Simulation summary

We ran r2SCAN on CsLiSO3·2H2O (space group Cm) and found that its net magnetization is 0.00 μB/atom.
We ran r²SCAN0 on NaGaF4 (space group I41/a) and found that its net magnetization is 0.00 μB/atom.
When CuLi4F7 (space group F-43m) is calculated with r2SCAN, the net magnetization is 0.00 μB/atom.
When PtLaTe (space group P63/mmc) is calculated with r²SCAN+rVV10, the net magnetization is 0.00 μB/atom.
When CoAcO3 (space group R-3c) is calculated with r²SCAN+U, the net magnetization is 0.40 μB/atom.
When Ag2TeS4 (space group C2) is calculated with PBE, the net magnetization is 0.00 μB/atom.
We ran HSE06 on KNaZn2P2 (space group P-3m1) and found that its net magnetization is 0.00 μB/atom.
When Hf2FeO5 (space group Cmcm) is calculated with PBE, the net magnetization is 0.00 μB/atom.
When FeH (space group Fm-3m) is calculated with r2SCAN, the net magnetization is 1.27 μB/atom. Measurements on FeH (ε' (double hcp), P63/mmc) find a saturation moment per atom of 1.1 μB (0 K, approximate, x about 1).
We ran r2SCAN on Zn5Lu (space group P6/mmm) and found that its net magnetization is 0.00 μB/atom.
When Tl2MgO2 (space group P-3m1) is calculated with r²SCAN+rVV10, the net magnetization is 0.00 μB/atom.
We ran r²SCAN+rVV10 on CsHSO4·H2O (space group P1) and found that its net magnetization is 0.00 μB/atom.
When ZnMgLi2P2 (space group R3m) is calculated with HSE06, the net magnetization is 0.00 μB/atom.
When GaHfPt2 (space group Cmcm) is calculated with r2SCAN, the net magnetization is 0.00 μB/atom.
We ran r²SCAN+rVV10 on Lu3CsO4Br2 (space group P4/mmm) and found that its net magnetization is 0.00 μB/atom.
When BiK3Cs3As (space group P-6m2) is calculated with PBE, the net magnetization is 0.00 μB/atom.